Calculated properties

alpha-cristobalite SiO2 (101) surface carrying 4.9 × 10¹⁴ single silanols/cm², band of the Si-O stretch of O bonded to Hf and Si (mixed with the Hf-O stretch of O bonded to Hf and Si; one mode per cell) at the reacting site after the step Hf-O-H* + AlMe3 → Hf-O-AlMe2* + CH4 (earlier: HfCl4 binds at O-H and loses Cl as HCl, then H2O replaces the grafted group's Cl with OH, releasing HCl (three times)), 1.6 nm² cell | GGA-PBEsol (remark: the product may have lower forms) | mean length of the bonds involved in the stretch: 1.622 angstrom